When ScPdSi (space group Pnma) is calculated with r2SCAN, the density is 6.01 g cm⁻³, the energy relative to the most stable decomposition products is -24 meV atom⁻¹, the E_coh is 5.27 eV/atom and the D(EF) is 0.49 per eV per atom.

When SrCo2(AsO4)2 (space group P-3) is calculated with r²SCAN+U, the density is 3.94 g cm⁻³ and the energy relative to the most stable decomposition products is 33 meV atom⁻¹.

When tetragonal Cu4TiS4 (space group I-42m, no. 121) is calculated with r2SCAN, the density is 4.62 g cm⁻³, the energy relative to the most stable decomposition products is -51 meV atom⁻¹ and the E_coh is 4.29 eV/atom.

We ran r2SCAN on rhombohedral YAl3Ge3 (space group R-3, no. 148) and found that its density is 4.20 g cm⁻³, its energy relative to the most stable decomposition products is -6 meV atom⁻¹, its E_coh is 4.15 eV/atom and its D(EF) is 0.11 per eV per atom.

We ran r2SCAN on monoclinic Fe3RhAs8 (space group P2/m, no. 10) and found that its density is 7.62 g cm⁻³, its energy relative to the most stable decomposition products is 18 meV atom⁻¹, its E_coh is 3.76 eV/atom and its D(EF) is 0.21 per eV per atom.

We ran r²SCAN+rVV10 on cubic Ba4As3 (space group I-43d, no. 220) and found that its density is 5.28 g cm⁻³, its energy relative to the most stable decomposition products is 42 meV atom⁻¹, its E_coh is 3.91 eV/atom and its D(EF) is 1.16 per eV per atom.

When trigonal Ho2CCl2 (space group P-3m1, no. 164) is calculated with rev-vdW-DF2, the density is 6.44 g cm⁻³ and the energy relative to the most stable decomposition products is -21 meV atom⁻¹.

We ran r2SCAN on triclinic Na4PbO4 (space group P-1, no. 2) and found that its density is 4.34 g cm⁻³, its energy relative to the most stable decomposition products is 22 meV atom⁻¹ and its E_coh is 3.49 eV/atom.

When Mo (space group Im-3m) is calculated with r2SCAN, the density is 10.18 g cm⁻³, the energy relative to the most stable decomposition products is -2 meV atom⁻¹, the E_coh is 5.62 eV/atom and the D(EF) is 0.55 per eV per atom. Measurements on Mo (Im-3m) find a density of 10.2 g/cm³ (bcc, 298 K) and a cohesive energy of 6.75 eV per atom (heat of sublimation at 298 K).

We ran r2SCAN on orthorhombic Na2Pd3Sn5 (space group Pnma, no. 62) and found that its density is 7.32 g cm⁻³, its energy relative to the most stable decomposition products is 37 meV atom⁻¹, its E_coh is 3.47 eV/atom and its D(EF) is 0.35 per eV per atom.

When orthorhombic KCuHfS3 (space group Cmcm, no. 63) is calculated with r2SCAN, the density is 4.90 g cm⁻³, the energy relative to the most stable decomposition products is -74 meV atom⁻¹ and the E_coh is 4.81 eV/atom.

We ran r2SCAN on tetragonal MgZn4Te5 (space group I-4, no. 82) and found that its density is 5.19 g cm⁻³, its energy relative to the most stable decomposition products is 9 meV atom⁻¹ and its E_coh is 2.55 eV/atom.